According to r2SCAN + spin-orbit coupling, p-type transport in BiZnBa2Sb (No. 36) (remark: The undoped crystal's own electrons and holes change the coefficient by 10 μV/K or more up to 10¹⁸ per cm³ at 300 K, up to 10¹⁹ at 600 K and up to 10¹⁹ at 900 K, and the second set's often at heavier doping and lower temperature too. Those values, of which some even have their sign reversed, hang on the gap, and on giving electrons and holes the same relaxation time. r2SCAN usually makes a gap too narrow. HSE06 gives these bands a gap of 0.25 eV) has a Seebeck coefficient at 900 K (doping 1e+18 per cm³) of -11 μV/K, a Seebeck coefficient at 900 K (doping 1e+19 per cm³) of 95 μV/K, a Seebeck coefficient at 900 K (doping 1e+20 per cm³) of 170 μV/K and a Seebeck coefficient at 900 K (doping 1e+21 per cm³) of 51 μV/K.
According to HSE06 + spin-orbit coupling, holes in SnBS3 (P21/c) has a Seebeck coefficient at 900 K (doping 1e+18 per cm³) of 776 μV/K, a Seebeck coefficient at 900 K (doping 1e+19 per cm³) of 578 μV/K, a Seebeck coefficient at 900 K (doping 1e+20 per cm³) of 380 μV/K and a Seebeck coefficient at 900 K (doping 1e+21 per cm³) of 186 μV/K.
According to r2SCAN + spin-orbit coupling, CB electrons in Cu2BaSiS4 (No. 23) has a Seebeck coefficient at 900 K (doping 1e+18 per cm³) of -564 μV/K, a Seebeck coefficient at 900 K (doping 1e+19 per cm³) of -368 μV/K, a Seebeck coefficient at 900 K (doping 1e+20 per cm³) of -191 μV/K and a Seebeck coefficient at 900 K (doping 1e+21 per cm³) of -78 μV/K.
At the HSE06 + spin-orbit coupling level, CB electrons in BaH2 (No. 62) shows a Seebeck coefficient at 900 K (doping 1e+18 per cm³) of -701 μV/K, a Seebeck coefficient at 900 K (doping 1e+19 per cm³) of -502 μV/K, a Seebeck coefficient at 900 K (doping 1e+20 per cm³) of -307 μV/K and a Seebeck coefficient at 900 K (doping 1e+21 per cm³) of -133 μV/K.
According to r2SCAN + spin-orbit coupling, p-type transport in ZnHgSe2 (No. 8) (remark: The undoped crystal's own electrons and holes change the coefficient by 10 μV/K or more up to 10¹⁸ per cm³ at 600 K and up to 10¹⁹ at 900 K, and the second set's often at heavier doping and lower temperature too. Those values, of which some even have their sign reversed, hang on the gap, and on giving electrons and holes the same relaxation time. r2SCAN usually makes a gap too narrow. HSE06 gives these bands a gap of 0.84 eV) has a Seebeck coefficient at 900 K (doping 1e+18 per cm³) of -125 μV/K, a Seebeck coefficient at 900 K (doping 1e+19 per cm³) of 272 μV/K, a Seebeck coefficient at 900 K (doping 1e+20 per cm³) of 266 μV/K and a Seebeck coefficient at 900 K (doping 1e+21 per cm³) of 121 μV/K.
According to r2SCAN + spin-orbit coupling, CB electrons in C8H4O4Sn (No. 5) has a Seebeck coefficient at 900 K (doping 1e+18 per cm³) of -740 μV/K, a Seebeck coefficient at 900 K (doping 1e+19 per cm³) of -542 μV/K, a Seebeck coefficient at 900 K (doping 1e+20 per cm³) of -343 μV/K and a Seebeck coefficient at 900 K (doping 1e+21 per cm³) of -145 μV/K.
At the r2SCAN + spin-orbit coupling level, p-type transport in BaSb3 (No. 12) (remark: The undoped crystal's own electrons and holes change the coefficient by 10 μV/K or more up to 10²⁰ per cm³ at 300 K, up to 10²⁰ at 600 K and up to 10²¹ at 900 K, and the second set's often at heavier doping and lower temperature too. Those values, of which some even have their sign reversed, hang on the overlap, and on giving electrons and holes the same relaxation time. r2SCAN can close a real gap. HSE06 gives these bands no gap) shows a Seebeck coefficient at 900 K (doping 1e+18 per cm³) of -12 μV/K, a Seebeck coefficient at 900 K (doping 1e+19 per cm³) of -11 μV/K, a Seebeck coefficient at 900 K (doping 1e+20 per cm³) of -7 μV/K and a Seebeck coefficient at 900 K (doping 1e+21 per cm³) of 9 μV/K.
At the HSE06 + spin-orbit coupling level, holes in Ga2Se2S (Cc) shows a Seebeck coefficient at 900 K (doping 1e+18 per cm³) of 704 μV/K, a Seebeck coefficient at 900 K (doping 1e+19 per cm³) of 506 μV/K, a Seebeck coefficient at 900 K (doping 1e+20 per cm³) of 312 μV/K and a Seebeck coefficient at 900 K (doping 1e+21 per cm³) of 141 μV/K.